First-principles data

| Crystal | Space group | Case | Method | Result |
|---|---|---|---|---|
| defect chalcopyrite Al2ZnSe4 | - | uniaxially strained by -3% along [001] | DFT (PBE) | harmonic average of the effective mass of holes over crystal directions 0.492 m0; total energy per atom referenced to zero strain 2.684 meV per atom; uniaxial stress σ (positive in tension) -1.111 GPa |
| CuAlCr2Se6 | R3 | - | hybrid DFT (HSE06) | magnetization M 0.46 μB/atom |